First-principles data

* TiV2C2 (Immm, No. 71): r2SCAN+SOC density of states within about 0.2 eV of the Fermi energy 0.379 states/eV per atom
* Ti3Ga5 (Pmmm, No. 47): SCAN density of states within about 0.2 eV of the Fermi energy 0.472 states/eV per atom
* bcc elemental lithium, +2.4% axial strain in the [001] direction: HISS density of states within about 0.2 eV of the Fermi energy 0.396 states/eV per atom, average band velocity magnitude at E_F 10.34 10⁵ m/s, E(ε) − E(0) -0.183 meV per atom, σ (uniaxial, tension positive) 0.055 GPa
* Nb2Cr3Mo (R-3m, No. 166): GGA-PBEsol density of states within about 0.2 eV of the Fermi energy 1.218 states/eV per atom
* Pd2CuAu (P4/mmm, No. 123): HSE (remark: doubtful: it relaxed to a cell whose proportions differ from the given one's by over 8%) density of states within about 0.2 eV of the Fermi energy 0.266 states/eV per atom, average band velocity magnitude at E_F 7.762 10⁵ m/s
* MgMoAu2 (P4/mmm, No. 123): v2-sregTM density of states within about 0.2 eV of the Fermi energy 0.509 states/eV per atom, average band velocity magnitude at E_F 5.570 10⁵ m/s
* ordered Ba0.5Sr0.5GaSi (P4mm, No. 99): HISS density of states within about 0.2 eV of the Fermi energy 0.302 states/eV per atom
* Lu3Zr (Pm-3m, No. 221): HSE density of states within about 0.2 eV of the Fermi energy 1.372 states/eV per atom
* WTiSi3C5 (P3m1): DFT-LDA density of states within about 0.2 eV of the Fermi energy 0.339 states/eV per atom
* V6Pd2CuAu (Amm2, No. 38), -3% [001] uniaxial strain, lateral dimensions fixed: r²SCAN density of states within about 0.2 eV of the Fermi energy 0.781 states/eV per atom, E(ε) − E(0) 9.065 meV per atom, σ (uniaxial, tension positive) -7.540 GPa
* CaFe2Al3 (P4/mmm, No. 123): r²SCAN density of states within about 0.2 eV of the Fermi energy 0.510 states/eV per atom, spin polarization near the Fermi level -31.73 %, maximum local spin moment 2.411 Bohr magnetons
* Ir2B3 (P63/mmc): SCAN+rVV10 density of states within about 0.2 eV of the Fermi energy 0.188 states/eV per atom
* YRu2AlSi (I4mm): GGA-PBEsol density of states within about 0.2 eV of the Fermi energy 0.392 states/eV per atom, VRH shear modulus G 48.13 GPa, E_VRH 129.8 GPa, single-crystal elastic constant C11 247.8 GPa, single-crystal elastic constant C12 101.5 GPa, single-crystal elastic constant C13 99.49 GPa
* SnNi3Ge2 (P6/mmm, No. 191): r2SCAN+rVV10 density of states within about 0.2 eV of the Fermi energy 0.574 states/eV per atom
* SrAuGa3 (I4mm): WC density of states within about 0.2 eV of the Fermi energy 0.346 states/eV per atom
* In5PSb4 (R3m): BEEF-vdW density of states within about 0.2 eV of the Fermi energy 0.059 states/eV per atom
* Ir3ZnGa2 (P4/mmm): optB88-vdW density of states within about 0.2 eV of the Fermi energy 0.192 states/eV per atom
* WMo2Ta (P4/mmm, No. 123): PBEsol+SOC density of states within about 0.2 eV of the Fermi energy 0.470 states/eV per atom, average band velocity magnitude at E_F 6.814 10⁵ m/s
* Ca2Rh3Zn (R-3m, No. 166): GGA-PBEsol density of states within about 0.2 eV of the Fermi energy 0.891 states/eV per atom, VRH shear modulus G 44.70 GPa, E_VRH 119.1 GPa, single-crystal elastic constant C11 191.8 GPa, single-crystal elastic constant C12 103.3 GPa, single-crystal elastic constant C13 70.49 GPa
* CaAg2GaS4 (I-42m, No. 121), constrained to the SrAg2GaS4 lattice: GGA-PBEsol density of states within about 0.2 eV of the Fermi energy 0.325 states/eV per atom
* Sr2NiCu (R3m, No. 160): GGA-PBEsol density of states within about 0.2 eV of the Fermi energy 0.753 states/eV per atom, VRH shear modulus G 11.54 GPa, E_VRH 30.25 GPa, single-crystal elastic constant C11 65.15 GPa, single-crystal elastic constant C12 25.45 GPa, single-crystal elastic constant C13 10.65 GPa
* Nb2ZnC (P63/mmc, No. 194), +2% equibiaxial strain in (10-10): r2SCAN+rVV10 density of states within about 0.2 eV of the Fermi energy 0.315 states/eV per atom, E(ε) − E(0) 10.26 meV per atom, direction-averaged in-plane stress σ_ip (positive for tension) 5.852 GPa
* cubic antiperovskite Ca3AuN, -2.4% axial strain in the [001] direction: r²SCAN density of states within about 0.2 eV of the Fermi energy 0.494 states/eV per atom, E(ε) − E(0) 4.630 meV per atom, σ (uniaxial, tension positive) -2.844 GPa
* half-Heusler MgPtSn: HSE density of states within about 0.2 eV of the Fermi energy 0.365 states/eV per atom, average band velocity magnitude at E_F 11.37 10⁵ m/s
* PdSn (P63/mmc, No. 194), constrained to the AuSn lattice: r²SCAN density of states within about 0.2 eV of the Fermi energy 0.519 states/eV per atom, average band velocity magnitude at E_F 8.092 10⁵ m/s, unscreened plasma energy averaged over polarisation directions 6.964 eV, bare in-plane plasma frequency ω_p,ab 7.670 eV, intraband plasma energy for polarisation parallel to the c axis 5.276 eV, mean ρ_0 × λ over crystal directions 9.790 10⁻¹⁶ Ω m²
* tungsten monophosphide (I41md, No. 109): HSE density of states within about 0.2 eV of the Fermi energy 0.422 states/eV per atom, average band velocity magnitude at E_F 5.631 10⁵ m/s
* SrPdSb (P-6m2, No. 187): DFT-LDA density of states within about 0.2 eV of the Fermi energy 0.504 states/eV per atom, average band velocity magnitude at E_F 5.885 10⁵ m/s, VRH shear modulus G 24.78 GPa, E_VRH 65.61 GPa, single-crystal elastic constant C11 135.0 GPa, single-crystal elastic constant C12 84.82 GPa
* ordered Mg0.5Zn0.5Lu (P4/mmm, No. 123), constrained to the MgLa2Zn lattice: HSE density of states within about 0.2 eV of the Fermi energy 0.620 states/eV per atom, average band velocity magnitude at E_F 5.533 10⁵ m/s
* AgInSe2 (R-3m): r²SCAN density of states within about 0.2 eV of the Fermi energy 0.217 states/eV per atom, average band velocity magnitude at E_F 3.479 10⁵ m/s
* TiCoGe (P63/mmc, No. 194): BEEF-vdW density of states within about 0.2 eV of the Fermi energy 0.880 states/eV per atom
* HfTaB4 (P6/mmm, No. 191): GGA-PBEsol density of states within about 0.2 eV of the Fermi energy 0.210 states/eV per atom, VRH shear modulus G 237.7 GPa, E_VRH 561.1 GPa, single-crystal elastic constant C11 622.2 GPa, single-crystal elastic constant C12 110.9 GPa, single-crystal elastic constant C13 172.7 GPa
* ZrZn2Ga (P4/mmm): HSE density of states within about 0.2 eV of the Fermi energy 0.255 states/eV per atom, average band velocity magnitude at E_F 7.670 10⁵ m/s